Calculated properties

Crystal, Space group, System, Functional, Remark, V_rel (q = 0) [Å³], Slope of the defect formation energy versus biaxial strain in the (001) plane (tensile positive) for charge state 0 [meV/%], "dE_f/dε for uniaxial stress ∥ [100] (ε > 0 in tension, q = 0, min. over orientations) [meV/%]", "dE_f/dε for uniaxial stress ∥ [100] (ε > 0 in tension, q = 0, max. over orientations) [meV/%]"
4H-carborundum, P63mc, "Sc-on-Si substitution, ground-state configuration in each charge state", DD-r2SCAN, not checked against measurements, 9.2, -289, -121, -112